1. diffusion of the W self-interstitial along the coincidence interface of tetragonal WSi2(110) with Ta-terminated WC-type TaN(0001), 4:9 surface unit cells, twist angle 0.2°, in-plane strain in TaN of 3.1% and 2.3%: RPBE (remark: the same calculation in r2SCAN missed its lab check; an idealized interface; may depend on the cell's width; the defect's lowest form includes an antisite, and might come apart) segregation energy from the same defect in bulk WSi2 (negative if bound) -4.30 eV